ZrTa₂O₇ in P2₁/c / r2SCAN+rVV10 / calculated min. direct gap: 3.39 eV
Tl₃In₂O₅(OH)₅ in Pnma / HSE / calculated min. direct gap: 2.09 eV / bandgap calculated with spin–orbit coupling (SOC): 2.09 eV
Mg₂VO₃ in P3̄m1 / r2SCAN+U / calculated min. direct gap: 2.69 eV
SrLaFeTaO₆ in Pc / r2SCAN+U / calculated min. direct gap: 2.55 eV